Calculated properties

We ran r²SCAN ΔSCF on a metal with a share of the trapped electrons at interstitial H (charge -1; with two electrons trapped on metals) in InGaZnO4 with an amorphous structure (remark: not checked against measurements; a learned potential made the glass; some sites may ionize in a larger cell; some sites aren't minima in HSE06; most sites include a lasting rearrangement of the glass; most sites are probably less stable than at charge +1) and found that its 1σ scatter in ΔE_B(In 3d) over 68 sites where the atom is In is 0.27 eV and its 1σ scatter in ΔE_B(Zn 2p) over 24 sites where the atom is Zn is 0.32 eV.
When the band of the antisymmetric Hf-Cl stretch of Cl bonded to Hf (one mode per cell) at the reacting site after the step HfCl4 → HfCl3* + Cl* on bare monoclinic WO3 (001) slab (computational cell 1.1 nm² in area) is calculated with r²SCAN+rVV10 (remark: the product may have lower forms), the average length of the stretching bonds is 2.302 angstrom and the Cartesian force constant of the bonded pair projected onto the bond axis is 15.8 eV/Å².
We ran DFT-r2SCAN on As_Ge at the perfect screw dislocation in Ge (Fd-3m) (Burgers vector 1/2⟨110⟩, line along ⟨110⟩, core structure: glide set, reconstructed with a double period, one defect per 16.1 Å of line) and found that its nearest-neighbor distance of As in bulk, q = +1 is 2.50 angstrom and its Löwdin atomic charge on As in the bulk (q = +1) is 0.08 e.
When the N–Mn complex (N_i–Mn_Ga) in GaN (charge -1, Cs symmetry, local vibrational mode: the 3rd highest of 3, in a phonon gap) is calculated with DFT-r2SCAN, the fraction of the mode's kinetic energy on one N atom 1.43 Å from the defect N atom is 0.41, the kinetic energy distribution (KED) fraction for the N atom in the defect is 0.35, the kinetic energy fraction of the mode localized on a Mn neighbor at 1.92 Å from the defect N is 0.05 and the inclination to the c axis of the motion of the nitrogen atom in the defect is 31 deg.
We ran ωB97X-D3(BJ) on the transition state of the gas-phase silylation Ti(CH3)2Cp2 + SiH4 → Ti(SiH3)(CH3)Cp2 + CH4 (via the spin-singlet route) and found that its abs(ν_imag) is 715 1/cm, its d(Ti–H) of the additional bond between the reactants is 1.74 angstrom, its Mayer bond index of the additional Ti–H bond joining the two reactants is 0.32, its d(C–Si) of the additional bond between the reactants is 2.53 angstrom, its Mayer bond index of the additional C–Si bond joining the two reactants is 0.19 and its Hirshfeld partial charge summed over the first reactant's atoms is 0.07 e.
We ran DFT-PBEsol on the band of the rock of NH2 bonded to Si (the higher in wavenumber of 2 such; one mode per cell) at the reacting site after the step Ru(dmbd)(CO)3 → Ru(dmbd)(CO)2* + CO (dmbd = 2,3-dimethylbutadiene) on β-Si3N4(0001) (NH2: 6.0 nm⁻², NH: 6.0 nm⁻²) (computational cell 1.5 nm² in area) (remark: such values missed their lab check in r2SCAN+rVV10; the product may have lower forms; less sure, as it couples to atoms that were held) and found that its vibrational frequency in the harmonic approximation is 876 1/cm.
When the gas-phase protolysis SiH(N(CH3)2)3 + PH3 → CH3N(CH3)Si(N(CH3)2)(PH2)N(CH3)CH3 + H2 is calculated with r²SCAN-D4//ωB97X-D3(BJ) (remark: the same calculation in ωB97M-V missed its lab check on activation energies), the Δ‡H at 298 K (singlet PES, referenced to separated reactants) is 217.4 kJ/mol.
When an In atom (bonded to 5 O; to 6 O without the defect; 2.54 Å from the defect) at an O vacancy with one H 2.4 Å away (charge -1; as H on metal; the missing O was bonded to 1 In, 1 Ga and 2 Zn; the metals nearest to the vacant site are In at 1.7 Å, In at 1.9 Å, Ga at 2.5 Å, In at 2.5 Å and In at 3.4 Å) in amorphous 3:2:1 indium-gallium-zinc oxide is calculated with LAK on r²SCAN geometries (remark: such values missed their lab check, which had only other elements; a learned potential made the glass; it may ionize in a larger cell; metals trap two of the electrons, and in HSE06 such forms are almost never as stable as charge +1), the nuclear quadrupole interaction constant C_Q(¹¹⁵In) is 291 MHz.
We ran r²SCAN+rVV10 on r²SCAN geometries on cleavage along the (211) plane of LiF (Fm-3m) (cleaved between atomic layers 0.81 Å apart, each surface terminated by both Li and F) (remark: not checked against measurements) and found that its rigid W_sep (both faces together, unrelaxed) is 4.37 J m-2 and its ideal cleavage strength (rigid separation, estimated at the opening where the r2SCAN stress peaks) is 22.5 GPa.
We ran DD-PBE0 on r²SCAN geometries on interstitial Ru in amorphous TeO2 (charge state q = +2, electron chemical potential at midgap, average over the cells' most stable sites) (remark: not checked against measurements; a learned potential made the glass) and found that its solution energy (atomic Ru reference) is -4.21 eV.
When S on O's site next to interstitial H in alpha-quartz SiO2 (P3221) (in its lowest form at each charge) is calculated with DFT-HSE06 (remark: not checked against measurements), the lowest principal value of the elastic dipole tensor for q = +1, E_F = E_VBM (positive = expansive) is 0.6 eV, the intermediate principal value of the force dipole tensor (elastic dipole, positive for dilation of the crystal) in the +1 charge state, E_F at the valence band top is 2.1 eV and the largest eigenvalue of the defect force-dipole tensor at charge +1, with the Fermi level at the valence band edge (positive when the defect expands the lattice) is 8.1 eV.
We ran r²SCAN+rVV10 on the etch step (*Ge)(*Si)GeF2 + HF(g) → (*Si)GeF3 + *GeH (HF breaking the Ge-Ge back bond; once the site has reacted with 1 F2) on Si0.5Ge0.5(100)-(2×1), with one F on each dimer atom (at the Ge that starts bonded to F at 1.72, F at 1.78, Si at 2.40 and Ge at 2.43 Å, whose 2.43 Å bond breaks, 1.22 nm² cell) (remark: one random arrangement of the alloy) and found that its ZPE correction to the activation energy from the adsorbed state is -0.14 eV, its ΔZPE (separated reactants → TS) is -0.07 eV, its zero-point contribution to the adsorption energy of the reactant is 0.07 eV and its zero-point term in the energy of reaction, referenced to the separated reactants is 0.02 eV.
We ran DD-r²SCAN on Sc on Zn's site in zinc-blende ZnS (F-43m) (net spin 0 μB at charge +1 and 1 μB at charge 0) (remark: such barriers missed their lab check, and real ones can be far lower) and found that its electron capture barrier E_b (classical, CCD, initial charge state q = +1) is 0.08 eV and its electron capture barrier from Marcus theory (initial charge state +1) is 0.07 eV.
When the 60 Ga atoms in amorphous oxide of In and Ga in the atomic ratio 1:5 (pristine structure from quench run 5) is calculated with r²SCAN with semicore states (remark: such values missed their lab check; a learned potential made the glass), the avg. ⁷¹Ga QCC magnitude (C_Q, all sites) is 19.0 MHz, the ⁷¹Ga QCC C_Q (mean magnitude over the 34 atoms with oxygen coordination number 4) is 18.7 MHz and the ⁷¹Ga QCC C_Q (mean magnitude over the 25 atoms with oxygen coordination number 5) is 18.5 MHz.
When an In atom (with a share of the trapped electrons; neighbours O at 2.10, 2.25, 2.25, 2.44 and 2.44 Å; nearest metal In at 2.78 Å; 3.85 Å from the defect) at interstitial H (charge -1; as a hydroxyl; nearest metals In at 2.7 Å, In at 2.7 Å, In at 2.9 Å, In at 3.3 Å and In at 3.3 Å) in amorphous oxide of In and Zn in the atomic ratio 5:1 is calculated with LAK on r²SCAN geometries (remark: such values missed their lab check, which had only other elements; a learned potential made the glass; metals trap two of the electrons, and in HSE06 such forms are almost never as stable as charge +1; includes a lasting rearrangement of the glass), the nuclear quadrupole interaction constant C_Q(¹¹⁵In) is -282 MHz and the asymmetry parameter η of the electric field gradient tensor is 0.47.
When the reaction Al* + 3 F* + NH3(g) → Al vacancy + AlF3(NH3)(g) at a top Al atom (originally bonded to 5 F) on amorphous AlF3 model (periodic surface cell, 1.39 nm² in area) is calculated with HSE06-D3(BJ)//r²SCAN+rVV10 (remark: not checked against measurements; one site of one small amorphous model), the overall reaction energy per removed atom is 2.11 eV.